slab model of the orthorhombic Pca21 HfO₂ (111) surface (free-standing, 8 cation layers), bulk P along [001], H₂O surface density of 4 per 45 Å² on each of the two faces / r2SCAN+rVV10 (remark: not checked against measurements) / mean cation Bader charge in cation layer 1 (counted from the polarization's positive face) 2.66 e / mean cation Bader charge in cation layer 2 (counted from the polarization's positive face) 2.66 e / mean cation Bader charge in cation layer 3 (counted from the polarization's positive face) 2.66 e / mean cation Bader charge in cation layer 4 (counted from the polarization's positive face) 2.66 e / mean cation Bader charge in cation layer 5 (counted from the polarization's positive face) 2.66 e / mean cation Bader charge in cation layer 6 (counted from the polarization's positive face) 2.66 e
slab model of the orthorhombic Pca21 ZrO₂ (100) surface (free-standing, 6 cation layers), bulk P along [001], HCl surface density of 2 per 26 Å² on each of the two faces / r2SCAN+rVV10 (remark: not checked against measurements) / mean cation Bader charge in cation layer 1 (counted from the surface, mean of both faces) 2.64 e / mean cation Bader charge in cation layer 2 (counted from the surface, mean of both faces) 2.68 e / mean cation Bader charge in cation layer 3 (counted from the surface, mean of both faces) 2.68 e